Within r2SCAN meta-GGA, the (101) surface plane of ZnSiBi<sub>2</sub> (I-42d, No. 122) is found to have a γ<sub>surf</sub> of 0.53 J m⁻².
A dilute Cu solute in Hf2NbC2 (C2/c) was studied in r2SCAN meta-GGA, where its dissolution energy of copper equals 2.69 eV, its dissolution energy of copper at saturation equals 2.78 eV, its Cu-induced volume change per dopant atom equals 9.1 Å³ and its change in heat of solution ΔH<sub>sol</sub> on going from the elemental reference to saturation equals 0.09 eV.
Within r2SCAN meta-GGA, orthorhombic Sr4CoTaO8 (#65) is found to have a calculated band-gap energy of 1.74 eV.
Interstitial Si in Gd<sub>3</sub>Al<sub>5</sub>O<sub>12</sub> (Ia-3d, No. 230) was studied in r2SCAN meta-GGA, where its binding energy E<sub>b</sub> of one inserted Si atom equals -7.44 eV, its effective volume of one added silicon atom equals 30.4 Å³ and its ΔM<sub>tot</sub> of the cell on adding one Si atom equals 0.00 μB.
Within r2SCAN meta-GGA, the (20-1) surface plane of Mg<sub>8</sub>Tl (C2/m, No. 12) is found to have a WF of 3.81 eV.
Within r2SCAN+rVV10, CsNa<sub>5</sub>Bi<sub>2</sub> (P3m1, No. 156) is found to have an elongation of the Wulff shape of 1, a flatness of the Wulff construction of 1.81, a surface area fraction of the dominant form on the equilibrium crystal shape of 50 %, an average surface energy γ<sub>avg</sub> of the Wulff particle of 0.23 J m⁻² and a formation energy at a particle size of 5 nm of -0.393 eV/atom.
Within r2SCAN meta-GGA, Ba<sub>2</sub>AlGe<sub>2</sub> (C2/m, No. 12) (remark: the magnetic order is undecided) is found to have a net magnetization of 0.06 Bohr magnetons per atom.
The (010) surface of Zn16TiW7O32 (C2) was studied in r2SCAN+U, where its γ<sub>surf</sub> equals 0.41 J m⁻².